formula  symmetry  system  functional  result
NbTa8  I4/mmm  -  DFT-PBEsol  near-Fermi-level density of states (DOS, window half-width ≈ 0.4 eV) 1.332 states/eV per atom; modulus of rigidity (Hill average) 65.44 GPa; aggregate Young's modulus Y (VRH) 177.4 GPa; elastic modulus C11 283.6 GPa; elastic modulus C12 166.8 GPa; elastic modulus C13 163.6 GPa
Ca2LaRh  Cmcm  (110) surface, 3.7 Å film  DFT-PBEsol  E_vac − E_F 2.60 eV